Simulation summary

- ordered AgTiSi0.5Ge0.5(100) (Pmn2_1), 3.8 Å thin film: r2SCAN surface formation energy 1.37 J/m^2
- SnGeO4 (P-421m), (001) surface, 6.1 Å film: PBEsol surface formation energy 1.28 J/m^2